Computed values

GGA-PBEsol gives substitutional potassium at the Σ7 (321)[-111] symmetric tilt grain boundary of fcc Au (one K atom per 0.32 nm² of boundary, pulled along its normal at 0 K with the lateral lattice held, 44-site bicrystal 5.1 Å across at its narrowest with boundaries 12 Å apart) (remark: not checked against measurements) a last normal stress before it first gives way of 2.5 GPa. r2SCAN+rVV10 predicts that the removal of one surface atom as Nb(g) on initially unpassivated niobium (110) surface with sulfur adsorbed to an areal density of 9.8 atoms/nm² (0.92 nm² cell) (remark: not checked against measurements; a rebuilt layer, which a real surface needn't reach; an upper bound) has an E_removal (easiest site found, any ligands from the surface) of 7.12 eV. HSE gives the Cl_O defect in a-In-Ga-Zn-O with a cation ratio of In:Ga:Zn = 3:1:1 (at an O site originally bonded to Ga at 1.87 Å, In at 2.18 Å, In at 2.25 Å, In at 2.30 Å) (remark: a learned potential made the glass; not checked against measurements; one site in one model) a Fermi level, counted upwards from the conduction band minimum, at which the ion takes two electrons and parts into a neutral O vacancy and a distant ion (charge +1) of 0.43 eV. r2SCAN on HSE06 geometries predicts that C on O's site next to Si on Zr's site in monoclinic ZrO2 in P21/c (charge -1, spin 1/2, on the O site with 4 Zr at a mean 2.21 Å, about C1 symmetry, nucleus: Si with 3 O at 1.66 to 1.73 Å and 1 C at 1.86 Å, part of the defect, 1.86 Å from the atom with the most spin) (remark: this charge is never the stable one) has a site spin magnetisation (Voronoi-cell integration) of 0.001 electrons. HSE predicts that the B_C–H complex near the interface between SiO2 and the polar faces of 4H-SiC (3.8 Å into the 4H-SiC from interface 1, the Si face, (0001), of 4H-SiC against SiO2) (remark: one site in one model; this method missed its lab check) has an a_iso (29Si, atom with the most spin, q = -1) of -119.9 MHz. rev-vdW-DF2 gives CH3OH* dissociation to CH3O* + H* on the RuAl(110) surface exposing both Al and Ru a length of the breaking O-H bond in the transition state of 1.27 Å, a rigid-slab imaginary frequency at the first-order saddle point, given as a positive number of 1100 cm⁻¹, a net atomic Bader charges summed over the adsorbate in the transition state of -0.46 e and a ΔZPE‡ (forward) of -0.21 eV. r2SCAN molecular dynamics predicts that one impact of a neutral 25 eV Cl atom on amorphous SiO2 surface with a free OH density of 1.4 nm⁻² (incident along the normal, on a line that passes 0.34 Å from O 0.6 Å below the top and 1.46 Å from Si 1.2 Å below the top, slab at 0 K) (remark: not checked against measurements; the slab is thin for this impact; one trajectory, not a mean; a learned potential made the glass) has a kinetic energy of the O ejected from the back of 4.61 eV and an exit angle of the O ejected from the back (from the normal) of 13 degrees. HSE predicts that missing O atom near the interface of a HfSiO4 film on Si(001) (4.0 Å into the amorphous HfSiO4 from interface 1, the upper (001) face of Si against HfSiO4, at a site bonded to 2 Hf + 1 Si) (remark: one site in one model; shallow levels aren't counted; includes a wider rearrangement of the stack; a nearby site is lower; a lower state of another sort isn't counted; the defect moves or rebonds away from this site; a lower structure may be missing) has a thermodynamically stable charge state with the Fermi level at the Si valence band maximum of 2 e and a thermodynamically stable charge state for EF at the Si CBM of 0.00 e.